According to RPBE//rev-vdW-DF2, Cu(dmap)2 adsorbed on Al/Cu-terminated η2-CuAl(001) (axes b < c < a) (dmap: 1-dimethylamino-2-propoxide) (remark: the same calculation in rev-vdW-DF2 missed its lab check on binding energies) has a harmonic free energy of adsorption at 10 Pa (200 °C) of -1.13 eV, a harmonic free energy of adsorption at 10 Pa (300 °C) of -0.82 eV and a harmonic free energy of adsorption at 10 Pa (400 °C) of -0.50 eV. According to rev-vdW-DF2, NO* on Si/Ti-terminated Ti5Si3(0001) (remark: this method missed its lab check on binding energies; the program warned about an electronic state) has a harmonic free energy of adsorption at 10 Pa (200 °C) of -3.51 eV, a harmonic free energy of adsorption at 10 Pa (300 °C) of -3.25 eV and a harmonic free energy of adsorption at 10 Pa (400 °C) of -3.00 eV. According to r²SCAN+rVV10//rev-vdW-DF2, Al(CH3CH(CH2)CH3)Cl2 adsorbed on Al-terminated Ni2Al3(10-11) (remark: the same calculation in rev-vdW-DF2 missed its lab check on binding energies) has a harmonic free energy of adsorption at 10 Pa (200 °C) of -1.20 eV, a harmonic free energy of adsorption at 10 Pa (300 °C) of -0.91 eV and a harmonic free energy of adsorption at 10 Pa (400 °C) of -0.63 eV. At the rev-vdW-DF2 level, NH3 adsorbed on the Al-terminated NiAl(100) surface (remark: this method missed its lab check on binding energies) shows a harmonic free energy of adsorption at 10 Pa (200 °C) of -0.18 eV, a harmonic free energy of adsorption at 10 Pa (300 °C) of 0.04 eV and a harmonic free energy of adsorption at 10 Pa (400 °C) of 0.25 eV. According to r²SCAN+rVV10//rev-vdW-DF2, CHCCHCHCCH adsorbed on Rh(100) (remark: the same calculation in rev-vdW-DF2 missed its lab check on binding energies) has a harmonic free energy of adsorption at 10 Pa (200 °C) of -5.78 eV, a harmonic free energy of adsorption at 10 Pa (300 °C) of -5.43 eV and a harmonic free energy of adsorption at 10 Pa (400 °C) of -5.10 eV. According to RPBE//rev-vdW-DF2, Al(N(CH3)2)Cl2 adspecies on the (110) surface of Al/Ru-terminated RuAl (remark: the same calculation in rev-vdW-DF2 missed its lab check on binding energies) has a harmonic free energy of adsorption at 10 Pa (200 °C) of 0.26 eV, a harmonic free energy of adsorption at 10 Pa (300 °C) of 0.55 eV and a harmonic free energy of adsorption at 10 Pa (400 °C) of 0.84 eV. At the optB88-vdW//rev-vdW-DF2 level, NO on Al-terminated D0₂₃-ZrAl3(110) (remark: the same calculation in rev-vdW-DF2 missed its lab check on binding energies; some starts fell apart, so it may be short-lived) shows a harmonic free energy of adsorption at 10 Pa (200 °C) of -2.03 eV, a harmonic free energy of adsorption at 10 Pa (300 °C) of -1.77 eV and a harmonic free energy of adsorption at 10 Pa (400 °C) of -1.50 eV. According to rev-vdW-DF2, CH3NCHC(CH2)OH adsorbed on Ni/Si-terminated NiSi(010) (axes b < a < c) (remark: this method missed its lab check on binding energies) has a harmonic free energy of adsorption at 10 Pa (200 °C) of -1.24 eV, a harmonic free energy of adsorption at 10 Pa (300 °C) of -0.93 eV and a harmonic free energy of adsorption at 10 Pa (400 °C) of -0.63 eV. According to optB88-vdW//rev-vdW-DF2, Cu(P(CH3)3)Cp adsorbed on Al/Cu-terminated θ-CuAl2(101) (remark: the same calculation in rev-vdW-DF2 missed its lab check on binding energies; a bond is so stretched that an adsorbate may be little more than its pieces; some starts fell apart, so it may be short-lived) has a harmonic free energy of adsorption at 10 Pa (200 °C) of -0.49 eV, a harmonic free energy of adsorption at 10 Pa (300 °C) of -0.21 eV and a harmonic free energy of adsorption at 10 Pa (400 °C) of 0.06 eV. At the rev-vdW-DF2 level, Mo(C6H6)2 adsorbed on the Si-terminated Mo5Si3(110) surface (remark: this method missed its lab check on binding energies) shows a harmonic free energy of adsorption at 10 Pa (200 °C) of 0.20 eV, a harmonic free energy of adsorption at 10 Pa (300 °C) of 0.45 eV and a harmonic free energy of adsorption at 10 Pa (400 °C) of 0.69 eV. According to optB88-vdW//rev-vdW-DF2, Mo(C6H6)2(ads) on Mo(321) (remark: the same calculation in rev-vdW-DF2 missed its lab check on binding energies; an adsorbate's ring lies on the surface, and has nearly left its metal) has a harmonic free energy of adsorption at 10 Pa (200 °C) of -3.90 eV, a harmonic free energy of adsorption at 10 Pa (300 °C) of -3.63 eV and a harmonic free energy of adsorption at 10 Pa (400 °C) of -3.37 eV. According to optB88-vdW//rev-vdW-DF2, Al(C2H5)2I adsorbed on Al-terminated Al3Ta(110) (remark: the same calculation in rev-vdW-DF2 missed its lab check on binding energies; some starts fell apart, so it may be short-lived) has a harmonic free energy of adsorption at 10 Pa (300 °C) of -0.07 eV and a harmonic free energy of adsorption at 10 Pa (400 °C) of 0.21 eV. According to optB88-vdW//rev-vdW-DF2, ZnCl2 adsorbed on W(110) (remark: the same calculation in rev-vdW-DF2 missed its lab check on binding energies; some starts fell apart, so it may be short-lived) has a harmonic free energy of adsorption at 10 Pa (200 °C) of -1.10 eV, a harmonic free energy of adsorption at 10 Pa (300 °C) of -0.88 eV and a harmonic free energy of adsorption at 10 Pa (400 °C) of -0.66 eV. According to rev-vdW-DF2, IrF5 adsorbed on Ir(100) (remark: this method missed its lab check on binding energies) has a harmonic free energy of adsorption at 10 Pa (200 °C) of -2.68 eV, a harmonic free energy of adsorption at 10 Pa (300 °C) of -2.38 eV and a harmonic free energy of adsorption at 10 Pa (400 °C) of -2.08 eV. According to optB88-vdW//rev-vdW-DF2, SiClF3* on Co/Si-terminated CoSi2(110) (remark: the same calculation in rev-vdW-DF2 missed its lab check on binding energies) has a harmonic free energy of adsorption at 10 Pa (200 °C) of 0.79 eV, a harmonic free energy of adsorption at 10 Pa (300 °C) of 1.01 eV and a harmonic free energy of adsorption at 10 Pa (400 °C) of 1.24 eV. At the RPBE//rev-vdW-DF2 level, HfF3* on Hf/N-terminated HfN(100) (remark: the same calculation in rev-vdW-DF2 missed its lab check on binding energies) shows a harmonic free energy of adsorption at 10 Pa (200 °C) of -1.21 eV, a harmonic free energy of adsorption at 10 Pa (300 °C) of -0.93 eV and a harmonic free energy of adsorption at 10 Pa (400 °C) of -0.65 eV. At the rev-vdW-DF2 level, Si2Cl6 adsorbed on Sc/Si-terminated ScSi(010) (axes c < a < b) (remark: this method missed its lab check on binding energies; some starts fell apart, so it may be short-lived) shows a harmonic free energy of adsorption at 10 Pa (200 °C) of -2.50 eV, a harmonic free energy of adsorption at 10 Pa (300 °C) of -2.24 eV and a harmonic free energy of adsorption at 10 Pa (400 °C) of -1.98 eV. At the optB88-vdW//rev-vdW-DF2 level, SiH4(ads) on HfSi(210) (Si-term., b < c < a) (remark: the same calculation in rev-vdW-DF2 missed its lab check on binding energies) shows a harmonic free energy of adsorption at 10 Pa (200 °C) of 0.04 eV, a harmonic free energy of adsorption at 10 Pa (300 °C) of 0.28 eV and a harmonic free energy of adsorption at 10 Pa (400 °C) of 0.52 eV. At the rev-vdW-DF2 level, SiF3N(CH3)2 adsorbed at the Si-terminated ZrSi2(021) surface, indexed with c < a < b (remark: this method missed its lab check on binding energies) shows a harmonic free energy of adsorption at 10 Pa (200 °C) of 0.76 eV, a harmonic free energy of adsorption at 10 Pa (300 °C) of 1.01 eV and a harmonic free energy of adsorption at 10 Pa (400 °C) of 1.26 eV. According to rev-vdW-DF2, cyclo[CH(SiI3)CHCHCHCH] on the Si/Ti-terminated C54 TiSi2(131) surface (a < b < c setting) (remark: this method missed its lab check on binding energies; some starts fell apart, so it may be short-lived) has a harmonic free energy of adsorption at 10 Pa (200 °C) of -0.88 eV, a harmonic free energy of adsorption at 10 Pa (300 °C) of -0.57 eV and a harmonic free energy of adsorption at 10 Pa (400 °C) of -0.26 eV.